Calculated properties

gaseous CrOF (name: fluorooxochromium) was studied in ωB97M-V without VV10//ωB97X-D3(BJ), where its dipole moment equals 2.20 D.

an isolated Li⁰–Sr⁰ atom pair (lowest electronic state found, positive when Sr carries the partial positive charge) was studied in scalar-relativistic r²SCAN, where its dipole moment (0.1 Å apart) equals 0.17 D, its dipole moment (0.125 Å apart) equals 0.01 D, its dipole moment (0.15 Å apart) equals -0.07 D, its dipole moment (0.2 Å apart) equals -0.02 D, its dipole moment (0.25 Å apart) equals 0.14 D and its dipole moment (0.3 Å apart) equals 0.14 D.

Within scalar-relativistic r²SCAN, an isolated S⁰–Cr⁰ atom pair (lowest electronic state found, positive when Cr carries the partial positive charge) is found to have a dipole moment (0.5 Å apart) of 3.62 D, a dipole moment (0.6 Å apart) of 1.53 D, a dipole moment (0.7 Å apart) of 1.15 D, a dipole moment (0.8 Å apart) of 2.40 D, a dipole moment (0.9 Å apart) of 2.35 D and a dipole moment (1 Å apart) of 1.82 D.

Within ωB97M-V without VV10//ωB97X-D3(BJ), gaseous FeH2(CO)2 (name: dicarbonyldihydridoiron) is found to have a dipole moment of 0.00 D.

Within PBE0-D3(BJ), gaseous Zr(NH2)(OMe)3 is found to have a dipole moment of 0.39 D, a HOMO energy of -6.77 eV, a calculated HOMO-LUMO gap of 6.44 eV, a zero-point energy of 388.7 kJ/mol, a standard entropy at 298 K of 512 J/(mol K) and a harmonic wavenumber of the strongest infrared band of 1210 cm-1.

Within rev-vdW-DF2, gaseous Cr(CO)6 (from the crystal with space group Pnma, 4 formula units per primitive cell) is found to have a dipole moment of 0.00 D, a lowest harmonic wavenumber of 55 cm-1 and a mean Cr-C bond length of 1.897 Å.

Within ωB97M-V without VV10//ωB97X-D3(BJ), gaseous InMe2Br (name: bromodimethylindium) is found to have a dipole moment of 3.63 D.

gaseous InMe2(GeH3) (name: (germyl)dimethylindium) was studied in ωB97M-V without VV10//ωB97X-D3(BJ), where its dipole moment equals 1.30 D.

Within PBE0-D3(BJ), gaseous Al(OMe)3 is found to have a dipole moment of 0.00 D, a HOMO energy of -7.93 eV, a calculated HOMO-LUMO gap of 7.35 eV, a zero-point energy of 332.8 kJ/mol, a standard entropy at 298 K of 425 J/(mol K) and a harmonic wavenumber of the strongest infrared band of 1231 cm-1.

gaseous Ir(CH3)(chd) (chd: 1,3-cyclohexadiene) was studied in ωB97X-D3(BJ), where its dipole moment equals 1.82 D.

gaseous TiEt(NMe2)3 was studied in PBE0-D3(BJ), where its dipole moment equals 1.25 D, its HOMO energy equals -6.04 eV, its calculated HOMO-LUMO gap equals 5.62 eV, its zero-point energy equals 810.4 kJ/mol, its standard entropy at 298 K equals 588 J/(mol K) and its harmonic wavenumber of the strongest infrared band equals 2972 cm-1.

gaseous Al(C10H18N3)H2 (C10H18N3 has SMILES CN(C)Cc1ccc(CN(C)C)[n-]1) (from the crystal with space group P21/c, 4 formula units per primitive cell) was studied in rev-vdW-DF2, where its dipole moment equals 0.96 D and its mean Al-N bond length equals 2.135 Å.

Within ωB97M-V without VV10//ωB97X-D3(BJ), gaseous C2F3Cl (name: chlorotrifluoroethylene) is found to have a dipole moment of 0.48 D and a mean static electronic polarizability of 6.34 Å³.

Within ωB97M-V without VV10//ωB97X-D3(BJ), gaseous Ru(PhEt)(C4H6) (name: (butadiene)(ethylbenzene)ruthenium) is found to have a dipole moment of 2.42 D.

gaseous LaCl2 was studied in PBE0-D3(BJ), where its dipole moment equals 4.86 D, its HOMO energy equals -4.35 eV, its calculated HOMO-LUMO gap equals 2.19 eV, its zero-point energy equals 4.2 kJ/mol, its standard entropy at 298 K equals 317 J/(mol K) and its harmonic wavenumber of the strongest infrared band equals 323 cm-1.

gaseous Hf(N(SiH3)2)(N(CH3)2)3 was studied in ωB97X-D3(BJ), where its dipole moment equals 2.37 D.